{"compound": "Nb3Sb4Te3", "space_group": "Im-3m", "system": "(321) surface plane", "method": "DFT (r2SCAN)", "surface energy [J/m²]": 0.88}
{"compound": "rock salt OZr", "system": "(211) surface plane", "method": "r2SCAN+rVV10", "remark": "perhaps lowered by a distortion", "surface energy [J/m²]": 0.66}
{"compound": "AlPa3", "space_group": "I4/mmm", "system": "(112) surface plane", "method": "r2SCAN+rVV10", "surface energy [J/m²]": 1.78}
{"compound": "AgPdSr2", "space_group": "Amm2", "system": "(001) surface plane", "method": "DFT (r2SCAN)", "surface energy [J/m²]": 0.42}
{"compound": "ErPt2Si2", "space_group": "I4/mmm", "system": "(101) surface plane", "method": "DFT (r2SCAN)", "surface energy [J/m²]": 1.44}
{"compound": "Cr3Si-type AlMo3", "system": "(110) surface plane", "method": "DFT (r2SCAN)", "surface energy [J/m²]": 3.05}
{"compound": "CeMg2Si2-type As2BaPd2", "system": "(112) surface plane", "method": "DFT (r2SCAN)", "surface energy [J/m²]": 0.77}
{"compound": "AcGe2Pt2", "space_group": "I4/mmm", "system": "(112) surface plane", "method": "DFT (r2SCAN)", "surface energy [J/m²]": 1.06}
{"compound": "Ba2Bi3", "space_group": "Immm", "system": "(101) surface plane", "method": "DFT (PBE)", "surface energy [J/m²]": 0.37}
{"compound": "In4KNi", "space_group": "Cmcm", "system": "(010) surface plane, no spin", "method": "DFT (r2SCAN)", "surface energy [J/m²]": 0.52}
{"compound": "AsAuTh", "space_group": "P4/nmm", "system": "(111) surface plane", "method": "r2SCAN+rVV10", "surface energy [J/m²]": 1.05}
{"compound": "Li2Al3AsO8", "space_group": "R-3m", "system": "(02-21) surface", "method": "DFT (r2SCAN)", "remark": "may be polar", "surface energy [J/m²]": 1.73}
{"compound": "Nb3CuPb", "space_group": "P4/nmm", "system": "(001) surface", "method": "DFT (r2SCAN)", "surface energy [J/m²]": 0.19}
{"compound": "BaCe2Rh6", "space_group": "P-3m1", "system": "(0001) surface plane", "method": "DFT (PBE)", "surface energy [J/m²]": 0.67}
{"compound": "Ag2Th", "space_group": "P6/mmm", "system": "(0001) surface plane", "method": "DFT (PBE)", "surface energy [J/m²]": 1.15}
{"compound": "Au2Hf4NaOs3", "space_group": "P4/mmm", "system": "(001) surface plane", "method": "DFT (r2SCAN)", "surface energy [J/m²]": 0.64}
{"compound": "InY2", "space_group": "P6_3/mmc", "system": "(0001) surface plane", "method": "DFT (PBE)", "surface energy [J/m²]": 1.07}
{"compound": "HPd", "space_group": "Fm-3m", "system": "(111) surface plane", "method": "r2SCAN+rVV10", "surface energy [J/m²]": 0.87}
{"compound": "V5Pt", "space_group": "P-3m1", "system": "(01-12) surface", "method": "DFT (PBE)", "surface energy [J/m²]": 2.58}
{"compound": "CaBe2N2", "space_group": "I4/mcm", "system": "(001) surface", "method": "r2SCAN+rVV10", "surface energy [J/m²]": 1.33}
{"compound": "F11Sc6", "space_group": "R-3m", "system": "(01-12) surface plane", "method": "r2SCAN+rVV10", "surface energy [J/m²]": 0.26}
{"compound": "trirutile-type MgO6Ta2", "system": "(100) surface plane", "method": "DFT (r2SCAN)", "surface energy [J/m²]": 1.29}
{"compound": "FOPb", "space_group": "C2/c", "system": "(100) surface plane", "method": "optB86b-vdW", "surface energy [J/m²]": 0.36}
{"compound": "Na2Pt", "space_group": "P6/mmm", "system": "(11-21) surface plane, another cut", "method": "DFT (PBE)", "surface energy [J/m²]": 0.46}
{"compound": "NaAlSi", "space_group": "P4/nmm", "system": "(001) surface", "method": "DFT (PBE)", "surface energy [J/m²]": 0.24}
{"compound": "BrNZn2", "space_group": "Pna2_1", "system": "(100) surface plane", "method": "r2SCAN+rVV10", "surface energy [J/m²]": 0.85}
{"compound": "β-BMo", "space_group": "Cmcm", "system": "(010) surface plane", "method": "r2SCAN+rVV10", "surface energy [J/m²]": 3.15}
{"compound": "AlCLuO", "space_group": "R-3m", "system": "(01-15) surface plane", "method": "DFT (r2SCAN)", "surface energy [J/m²]": 1.57}
{"compound": "AlSi5As8", "space_group": "P-42m", "system": "(100) surface", "method": "DFT (r2SCAN)", "surface energy [J/m²]": 0.62}
{"compound": "ScAg2In", "space_group": "Fm-3m", "system": "(100) surface", "method": "r2SCAN+rVV10", "surface energy [J/m²]": 1.52}
{"compound": "Mg3PdPt4", "space_group": "Pbam", "system": "(031) surface plane", "method": "DFT (r2SCAN)", "surface energy [J/m²]": 1.55}
{"compound": "La2CdSe4", "space_group": "I-42d", "system": "(112) surface", "method": "r2SCAN+rVV10", "surface energy [J/m²]": 0.56}